Formula & Symmetry & Case & Method & Remark & Result \\
\hline
zinc blende SiC & - & Pt-on-Si substitution (Pt_Si), 3C polytype, charge +1, spin 1/2, about C1 symmetry, nucleus: Si with 4 C at 1.88 Å, 3.15 Å from the atom with the most spin & PBEsol on HSE06 geometries & - & net spin on the atom (in its Voronoi cell) 0.018 electrons \\
AlN & - & S–B defect pair (S_N–B_Al), charge 0, spin 1/2, about Cs symmetry, nucleus: Al with 4 N at 1.87 to 1.93 Å, 3.09 Å from the atom with the most spin, mean of 2 alike & PBEsol on HSE06 geometries & this charge is never the stable one & net spin on the atom (in its Voronoi cell) 0.015 electrons \\
GaN & - & Cd–Cd defect pair (Cd_Ga–Cd_Ga), charge -1, spin 1/2, about Cs symmetry, nucleus: N with 3 Ga at 1.90 to 1.92 Å and 1 Cd at 2.17 Å, 3.32 Å from the atom with the most spin & r²SCAN on HSE06 geometries & - & net spin on the atom (in its Voronoi cell) 0.118 electrons \\
cubic Y2O3 & Ia-3, no. 206 & N–Ca defect pair (N_O–Ca_Y), charge +2, spin 1, on the Y site with 6 O at a mean 2.28 Å, about C1 symmetry, nucleus: Y with 5 O at 2.13 to 2.28 Å and 1 N at 2.67 Å, 2.67 Å from the atom with the most spin & HSE06 & - & net spin on the atom (in its Voronoi cell) 0.013 electrons; net s spin on the atom (in its PAW sphere) 0.001 electrons; net p spin on the atom (in its PAW sphere) 0.009 electrons; net d spin on the atom (in its PAW sphere) 0.005 electrons; net f spin on the atom (in its PAW sphere) 0.003 electrons \\
rutile TiO2 & P42/mnm, no. 136 & Ir-on-Ti substitution (Ir_Ti), charge 0, spin 1/2, about C2h symmetry, nucleus: Ti with 6 O at 1.92 to 1.99 Å, 3.59 Å from the atom with the most spin, mean of 4 alike & PBEsol on HSE06 geometries & - & net spin on the atom (in its Voronoi cell) 0.010 electrons \\
beta-Si3N4 & - & interstitial Rh atom (Rh_i), charge -2, spin 1/2, about C3h symmetry, nucleus: Si with 4 N at 1.77 to 1.85 Å and 1 Rh at 2.47 Å, 2.47 Å from the atom with the most spin, mean of 3 alike & r²SCAN on HSE06 geometries & this charge is never the stable one & net spin on the atom (in its Voronoi cell) 0.063 electrons \\
monoclinic HfO2 & - & Ta–Lu defect pair (Ta_Hf–Lu_Hf), charge -1, spin 1/2, about C1 symmetry, nucleus: Hf with 7 O at 2.01 to 2.27 Å, 3.39 Å from the atom with the most spin & r²SCAN on HSE06 geometries & - & net spin on the atom (in its Voronoi cell) 0.013 electrons \\
α-quartz SiO2 & P3221, no. 154 & S–P defect pair (S_O–P_Si), charge 0, spin 1/2, about C1 symmetry, nucleus: Si with 3 O at 1.61 to 1.62 Å and 1 S at 2.06 Å, 3.32 Å from the atom with the most spin & DD-PBE0 on HSE06 geometries & this charge is never the stable one & net spin on the atom (in its Voronoi cell) 0.008 electrons \\
GaAs & - & Au-on-Ga substitution (Au_Ga), charge +1, spin 3/2, about C3v symmetry, nucleus: As with 3 Ga at 2.45 to 2.46 Å and 1 Au at 2.52 Å, 2.52 Å from the atom with the most spin, mean of 3 alike & PBEsol on HSE06 geometries & the ground state is unsure; not a gapped ground state in this method & net spin on the atom (in its Voronoi cell) 0.210 electrons \\
HfZrO4 & Pc, no. 7 & Ti–F defect pair (Ti_Hf–F_O), polar orthorhombic phase, Hf and Zr in alternate (001) planes, charge 0, spin 1/2, on the O site with 2 Hf and 1 Zr at a mean 2.11 Å, about C1 symmetry, nucleus: Zr with 7 O at 2.04 to 2.25 Å, 3.35 Å from the atom with the most spin & HSE06 & - & net spin on the atom (in its Voronoi cell) 0.002 electrons; net s spin on the atom (in its PAW sphere) 0.001 electrons; net d spin on the atom (in its PAW sphere) 0.002 electrons \\
Si & - & Se–S defect pair (Se_Si–S_Si), charge +1, spin 1/2, about C3v symmetry, nucleus: Si with 1 S at 2.29 Å and 3 Si at 2.33 to 2.36 Å, with the most spin, mean of 3 alike & r²SCAN on HSE06 geometries & probably depends on the cell's size; sensitive to the k-mesh & net spin on the atom (in its Voronoi cell) 0.058 electrons \\
zinc-blende SiGe & F-43m & Ga on Si's site next to a vacancy of Si, an ordered alloy, charge 0, spin 1/2, about C1 symmetry, nucleus: Ge with 3 Si at 2.42 to 2.51 Å, 3.71 Å from the atom with the most spin & PBEsol on HSE06 geometries & - & net spin on the atom (in its Voronoi cell) 0.034 electrons \\